Calculated properties

Within DFT (r2SCAN), Y3Rh (Pnma) is found to have a density of 5.63 g/cm³, an E_hull (compound itself excluded from the hull) of -7 meV/atom, a cohesive energy per atom of 4.97 eV atom⁻¹ and a DOS(EF) of 0.91 per eV per atom.